Within RPBE//rev-vdW-DF2, the reaction Mo(Cp)* + O* → Mo(cyclo[CCHCHCHCH])* + OH* on Mo(111) (remark: this method puts whole depositions too far uphill) is found to have an energy of reaction with all species adsorbed separately of 1.07 eV.

Within RPBE//rev-vdW-DF2, the reaction CHNH2* → CHNH* + H* on Ru(10-15) (remark: not checked against measurements) is found to have an energy of reaction with all species adsorbed separately of -0.40 eV.

The reaction O-H* + Hf(NMe2)4 → O-Hf(NMe2)3* + HNMe2 (Hf(NMe2)4 = tetrakis(dimethylamido)hafnium) at a full inhibitor layer of 1,2,4-triazole (bound by triazole + OH* → C2H2N3* + H2O; 3.4 per nm²), less one molecule per cell, on amorphous SiO₂ surface with an OH density of 4.1 nm⁻² (1.45 nm² cell) was studied in rev-vdW-DF2//r²SCAN+rVV10 (remark: not checked against measurements; one patch of a glass that a learned potential made; the slab has a lower form), where its reaction energy with the products still adsorbed, referenced to the separated reactants equals -1.30 eV and its net reaction energy with reactants and products at infinite separation equals -1.06 eV.